Calculated properties

According to r2SCAN+rVV10, an F atom (in F5Mo; bonded to Mo, and to Cu of the surface; F-Mo 2.04 Å, F-surface Cu 2.09 Å; one of 2 alike) of the adsorbed product of the step MoF6 → MoF5* + F* on bare Cu(111) (coverage 1.14 per nm²) (remark: may be in another magnetic state; the product may have lower forms) has a z coordinate relative to the highest non-hydrogen atom of the slab without adsorbate of 2.0 Å.

At the r2SCAN+rVV10 level, a Zr atom (in C11H24N3Zr; bonded to 3 N and 2 C, and to 2 O of the surface) of reacted ZrCp(NMe2)3 (turned into C11H24N3Zr (with H from the slab, on Hf and O)) on (001)-oriented monoclinic HfO2 after surface hydroxylation (7.6 × 10¹⁴ OH/cm² in bridging sites) (coverage 0.95 per nm²) (remark: other products may be lower) shows a z coordinate relative to the highest non-hydrogen atom of the slab without adsorbate of 1.6 Å.

According to r2SCAN+rVV10, an F atom (bonded to Mo, and to Ti of the surface; F-Mo 2.06 Å, F-surface Ti 2.03 Å) of intact adsorbed MoF6 on hydroxylated anatase TiO2(001) at a terminal OH coverage of 4.7 nm⁻² (coverage 0.78 per nm²) (remark: the real surface's full reconstruction is left out; at best metastable, as a reacted form is lower) has a z coordinate relative to the highest non-hydrogen atom of the slab without adsorbate of 0.4 Å.

According to r2SCAN+rVV10, an F atom (bonded to W; F-W 1.84 Å; one of 2 alike) of intact adsorbed WF6 on bare GaN (10-10) substrate (coverage 1.01 per nm²) (remark: partly dissociated, with a bond stretched by over 18%) has a z coordinate relative to the highest non-hydrogen atom of the slab without adsorbate of 2.4 Å.